First-principles data

Crystal  Symmetry  Theory  Remark  Result
BaRuO4  P21/c, monoclinic  r2SCAN  not an altermagnet  spin polarisation of the current along its most favourable direction 0.00 %; max. AM spin splitting 0.00 eV; average altermagnetic spin splitting 0.000 eV
BaCu2Si2O7  Pnma, orthorhombic  r2SCAN  -  magnetic moment 0.00 μ_B/atom
CuRuO3  Pmmm, orthorhombic  r2SCAN  -  D_calc 5.18 g/cc; energy relative to competing phases 208 meV per atom; E_coh 4.56 eV/atom; DOS at EF 0.35 per eV per atom
MgBO2F  Cmc21, orthorhombic  r2SCAN  -  D_calc 2.67 g/cc; energy relative to competing phases 111 meV per atom; E_coh 5.85 eV/atom